When Ag6Al3Sr2 (R-3c) is calculated with DFT (r2SCAN), the width of the hyperbolic region is 0.00 eV and the average imaginary part of the interband relative permittivity (800–2500 nm) is 47.

We ran DFT (r2SCAN) on AuRuY2 (P4/mmm) and found that its width of the hyperbolic region is 0.00 eV and its average imaginary part of the interband relative permittivity (800–2500 nm) is 25.